{"formula": "HfTeF2", "sg": "#123", "case": "(001) in-plane biaxial strain of +1%", "xc": "TPSS", "calculated band gap [eV]": 0.25}
{"formula": "dirubidium telluride (Rb2Te)", "sg": "#194", "case": "fixed K2Te cell", "observed": "unstrained Rb2Te (phase not stated): band gap = 3.3 eV", "xc": "GW (G₀W₀@PBE)", "calculated band gap [eV]": 3.46}
{"formula": "WMo3Te8", "sg": "#25", "case": "(010) in-plane biaxial strain of -1.6%", "xc": "HSE06@PBE", "calculated band gap [eV]": 1.06}
{"formula": "GaAlAsSb", "sg": "#160", "case": "shear strain of +3% between the [1-100] and [11-20] directions", "xc": "GW (G₀W₀@PBE)", "remark": "doubtful: the step to a band edge, which was taken from another method's bands, may not hold here", "calculated band gap [eV]": 0.95}
{"formula": "MoAsF", "sg": "R3m", "case": "+2.25% uniaxial strain along [1-100], other dimensions held", "xc": "DFT-LDA", "calculated band gap [eV]": 1.12}
{"formula": "yttrium orthoscandate (YScO3)", "sg": "#148", "observed": "YScO3 (amorphous): band gap = 6.0 eV (film)", "xc": "DFT-LDA", "calculated band gap [eV]": 4.42}
{"formula": "SnF2Br2", "sg": "#65", "case": "(010)-plane biaxial strain: +2.4%, cell clamped out of plane", "xc": "rVV10", "calculated band gap [eV]": 0.88}
{"formula": "Sb2TeSe", "sg": "P3m1", "xc": "rVV10", "remark": "doubtful: the gap is so narrow that the bands may be crossed or inverted", "calculated band gap [eV]": 0.04}
{"formula": "MgCdGe2P4", "sg": "#82", "case": "(001)-plane biaxial strain: +2.4%, cell clamped out of plane", "xc": "HSE06@PBE", "calculated band gap [eV]": 1.77}
{"formula": "LaGa2", "sg": "P6/mmm", "observed": "band gap = 0 eV (a metal, no gap)", "xc": "TPSS", "calculated band gap [eV]": 0.00}
{"formula": "TiPt3S6Se2", "sg": "#156", "case": "(0001) in-plane biaxial strain of +2.4%", "xc": "vdW-DF", "calculated band gap [eV]": 0.00}
{"formula": "zincblende boron monophosphide", "sg": "#216", "case": "[110] axis strained uniaxially by -3%", "observed": "unstrained BP (zinc blende, F-43m): band gap = 2.0 eV", "xc": "GGA-PBE", "calculated band gap [eV]": 0.91}
{"formula": "SnGeSeTe", "sg": "#26", "case": "(100) in-plane biaxial strain of -2%", "xc": "mBJ", "calculated band gap [eV]": 0.73}
{"formula": "In4SeS3", "sg": "#6", "xc": "GW (G₀W₀@PBE)", "calculated band gap [eV]": 1.35}
{"formula": "InAl2Sb3", "sg": "#156", "case": "P = 3 GPa", "xc": "GW (G₀W₀@LDA)", "calculated band gap [eV]": 1.14}
{"formula": "Hg3SeTe2", "sg": "I-4m2", "xc": "r²SCAN", "calculated band gap [eV]": 0.00}